Simulation summary

orthorhombic vanadium nickel ruthenium silicide V2NiRu7Si6 (Fmm2, orthorhombic), -2.25% biaxial strain in the (001) plane
functional: r2SCAN meta-GGA
density of states N(E) averaged over approximately EF ± 0.4 eV: 0.494 states/eV per atom
E_strain: 19.00 meV/atom
mean in-plane stress (negative in compression): -10.23 GPa